Simulation summary

* Cd6Se5Te (P-3m1): HSE03 calculated band gap Eg 0.0 eV
* InLaN8Sc6 (C2/m): PBE0 calculated band gap Eg 1.4 eV